Calculated properties

HISS predicts that Ca6S5Se [C2/m] (at 6 GPa) has a computed VBM–CBM gap of 3.57 eV.
mTASK gives Sr$_{2}$NH (strontium nitride hydride) [P-3m1, No. 164] a computed VBM–CBM gap of 3.96 eV.